r2SCAN meta-GGA run on TiVMo2O6 (R3), +3.6% biaxial strain in the (0001) plane, other dimensions held (remark: doubtful: the cells may be in different spin or electronic states, so their differences needn't come from the stated change; without LO-TO splitting) finished: highest zone-center phonon = 513 cm⁻¹
PET-MAD-S 1.6 (machine-learned potential) run on niobium iridium silicide NbIrSi (F-43m), lattice fixed to that of NbIrGe finished: lowest optical phonon at the zone centre (negative if imaginary) = 206.7 cm⁻¹
MACE-MPA-0 (machine-learned potential) run on Ba2Au3Ga (Pmm2) finished: formation energy = -0.7 eV per atom
DFT (PBEsol) run on W3SiGe5 (C2) finished: lowest optical phonon at the zone centre (negative if imaginary) = 114.1 cm⁻¹
DFT (PBEsol) run on Ba2As (Fm-3m) (remark: doubtful: two programs disagree under PBEsol) finished: phonon-limited resistivity at 300 K = 64 μΩ cm
HSE06 hybrid DFT run on indium gallium phosphide InGa2P3 (I-4m2) finished: calculated smallest direct gap = 2.050 eV
DFT (PBEsol) run on iron platinum boride FePt3B2 (Fmm2) finished: lowest optical phonon at the zone centre (negative if imaginary) = -117.5 cm⁻¹
HSE06+D3(BJ) run on AlSeH (P1), lattice fixed to that of GaSeH finished: lowest optical phonon at the zone centre (negative if imaginary) = 63.30 cm⁻¹